Calculated properties

Compound & Space group & Case & Theory & Remark & Result \\
\hline
trimanganese silicide (Mn3Si) & Pmmn & (100) facet, Mn3Si-terminated, with Mn3Si beneath & r²SCAN & - & work function Φ 4.46 eV \\
NiF3 & R-3 & (0001) surface, ending in half a plane of Ni over 3 F, from the bulk band edges & HSE & The electron affinity lies outside the usual range, so it may be wrong & E_vac − E_CBM 8.91 eV \\